Mg3Ir3Ga2B (P-62m) by r2SCAN => states at the Fermi level 0.35 per eV per atom
YFe₂Ni (R3̄m, #166) by r2SCAN => plasma frequency 3.13 eV, rms Fermi velocity 2.81 ×10⁵ m/s, resistivity times mean free path 17.9 ×10⁻¹⁶ Ω m², lowest plasma frequency 3.02 eV, highest plasma frequency 3.34 eV, resistivity times mean free path along best axis 17.9 ×10⁻¹⁶ Ω m²
Li₃Cd₂AuO₆ (C2/m, #12) by r²SCAN shifted to the HSE06 gap => refractive index at 589 nm (at 52° from c) 2.31, refractive index at 589 nm (at 33° from a) 2.34, refractive index at 589 nm (along b) 2.38
Pd₃IrTe₈ (C2/m, #12) by r²SCAN+rVV10 => width of hyperbolic range 0.00 eV, mean interband ε2 from 800 to 2500 nm 48
Li7N2H (R-3m) by r2SCAN => mean Bader basin volume (Li) 3.6 Å³, mean Bader basin volume (N) 29.9 Å³, mean Bader basin volume (H) 21.4 Å³
Ti₂MoZn (P4/mmm, #123) by r2SCAN => interband ε2 (0.5 eV) 76, interband ε2 (0.75 eV) 39, interband ε2 (1 eV) 32, interband ε2 (1.25 eV) 28, interband ε2 (1.5 eV) 26, interband ε2 (2 eV) 31
Ba4TeSe2S (Imma) by r²SCAN+rVV10 => gap slope with pressure -50.2 meV/GPa, calculated gap slope with log volume 1.97 eV, calculated least direct gap slope with log volume 1.97 eV, hydrostatic bulk modulus 39.3 GPa
ZnIrSbO₆ (P4₂nm, #102) by r2SCAN => elastic constant (C11) 259 GPa, elastic constant (C12) 182 GPa, elastic constant (C13) 155 GPa, elastic constant (C33) 427 GPa, elastic constant (C44) 103 GPa, elastic constant (C66) 179 GPa
Ba₂Y(BO₃)₂Cl (P2₁/m, #11) by r2SCAN => shear modulus 32.3 GPa, Young's modulus 84.7 GPa, Poisson ratio 0.31, density 4.47 g/cm³, hydrostatic bulk modulus 70.9 GPa, universal anisotropy index 1.8
CsKMoBr₆ (P312, #149) by HSE06 => calculated band gap 1.47 eV
Mg₄Ir₂AlSi (P6̄m2, #187) by r2SCAN => wavelength (dip in reflectance) 570 nm, reflectance (dip in reflectance) 44 %
In₂BP₃O₁₂ (P6₃/m, #176) by HSE06 => calculated least direct gap 6.06 eV, calculated band gap with spin-orbit coupling 6.06 eV
Au₂AlSn (P2₁/m, #11) by r2SCAN => shear modulus 21.2 GPa, Young's modulus 59.2 GPa, Poisson ratio 0.40, density 11.6 g/cm³, hydrostatic bulk modulus 93.7 GPa, universal anisotropy index 3.0
Mn₃Rh₄Ge (I4/mmm, #139) by r2SCAN => plasma frequency 3.76 eV, rms Fermi velocity 3.81 ×10⁵ m/s, resistivity times mean free path 15.9 ×10⁻¹⁶ Ω m², lowest plasma frequency 3.48 eV, highest plasma frequency 3.89 eV, resistivity times mean free path along best axis 15.6 ×10⁻¹⁶ Ω m²
C₂₈H₃₄CdN₆O₁₀ (P1̄, #2) by r²SCAN with spin–orbit coupling => valence spin splitting 0.00 meV, valence spin splitting coefficient α 0.00 eV Å, conduction spin splitting 0.00 meV, conduction spin splitting coefficient α 0.00 eV Å
TiNb₃ (P4/mmm, #123) by r2SCAN => resistivity times mean free path along worst axis 7.70 ×10⁻¹⁶ Ω m²
MgGaBr₃ (Pnma, #62) by r²SCAN+rVV10 => field gradient Vzz (Mg) 0.22 ×10²¹ V/m², field gradient's asymmetry (Mg) 0.76, quadrupole coupling size (Mg) 1.07 MHz, highest NQR line (Mg) 0.295 MHz, field gradient Vzz (Ga) -2.60 ×10²¹ V/m², field gradient's asymmetry (Ga) 0.80
YTiC₂ (P6₃/mmc, #194) by r2SCAN => electrons per atom (filled shells, Y 4d) 2.0, band centre from the Fermi level (filled shells, Y 4d) -2.86 eV, electrons per atom (filled shells, Ti 3d) 2.7, band centre from the Fermi level (filled shells, Ti 3d) -2.63 eV, electrons per atom (filled shells, C 2p) 3.3, band centre from the Fermi level (filled shells, C 2p) -3.71 eV
Sr₄CuZnW₂O₁₂ (P4/m, #83) by r²SCAN+U => field gradient Vzz (Sr) -4.11 ×10²¹ V/m², field gradient's asymmetry (Sr) 0.23, quadrupole coupling size (Sr) 30.3 MHz, highest NQR line (Sr) 5.03 MHz, field gradient Vzz (Cu) -25.3 ×10²¹ V/m², field gradient's asymmetry (Cu) 0.00
NaDy(SO4)2·H2O (P3121) by r2SCAN => distance to the next valence band 0.00 eV
Cs₂ReCl₆ (cesium hexachlororhenate) (Fm3̄m, #225) by r²SCAN+rVV10 => mean electron mass 2.70 m_e
AgBe₄SbO₇ (P6₃mc, #186) by r2SCAN => volume 8.8 Å³/atom
La₂CuAu₂ (C2/m, #12) by r2SCAN => elastic constant (C46) -0.9 GPa
PoS2 (C2/m) by r²SCAN+rVV10 => energy above hull 11 meV/atom, cohesive energy 2.86 eV/atom, density 5.61 g/cm³, formation energy with spin-orbit coupling 0.003 eV/atom
BaAg₂F₄ (I4₁/a, #88) by r2SCAN => electrons per atom (filled shells, Ag 4d) 9.9, band centre from the valence band top (filled shells, Ag 4d) -1.60 eV, electrons per atom (filled shells, Ba 5p) 5.9, band centre from the valence band top (filled shells, Ba 5p) -10.47 eV, electrons per atom (filled shells, F 2p) 5.8, band centre from the valence band top (filled shells, F 2p) -3.57 eV
ThSe2Cl2 (C2/m) by r²SCAN+rVV10 shifted to the HSE06 gap => calculated onset above band gap 0.60 eV, onset of direct absorption at 10 per μm 4.11 eV, direct absorption at 589 nm 0.52 per μm, efficiency of an ideal solar cell 0.5 μm thick by direct absorption 12.5 %
CsScGeCl₆ (P312, #149) by r²SCAN+rVV10 => field gradient Vzz (Cs) -6.01 ×10²¹ V/m², field gradient's asymmetry (Cs) 0.00, quadrupole coupling size (Cs) 0.499 MHz, highest NQR line (Cs) 0.107 MHz, field gradient Vzz (Sc) -0.158 ×10²¹ V/m², field gradient's asymmetry (Sc) 0.00
KSrCuH4 (P21/m) by r²SCAN shifted to the HSE06 gap => onset of direct absorption at 1 per μm 3.81 eV, calculated onset above band gap 0.20 eV, onset of direct absorption at 10 per μm 4.06 eV, direct absorption at 589 nm 0.00 per μm, efficiency of an ideal solar cell 0.5 μm thick by direct absorption 0.2 %
EuMgNiH₄ (P2₁3, #198) by r2SCAN => mean Bader charge (Eu) 1.42 e, mean Bader charge (Mg) 1.61 e, mean Bader charge (Ni) -0.53 e, mean Bader charge (H) -0.63 e
YAlIrO₆ (P3̄1c, #163) by r2SCAN => elastic constant (C11) 308 GPa, elastic constant (C12) 137 GPa, elastic constant (C13) 116 GPa, elastic constant (C33) 205 GPa, elastic constant (C44) 83.5 GPa, elastic constant (C15) 24.8 GPa
Ti₂VSe₄ (C2/m, #12) by r2SCAN => energy of formation -1.29 eV/atom
Ca₂Rh₂Ga₃Sn (Cm, #8) by r2SCAN (remark: metallic, and in good metals electrons carry most of the heat) => bulk over shear modulus 1.99, longitudinal sound speed 4.15 km/s, transverse sound speed 2.28 km/s, mean sound speed 2.54 km/s, Debye temperature 279 K, minimum lattice thermal conductivity 0.66 W/(m K)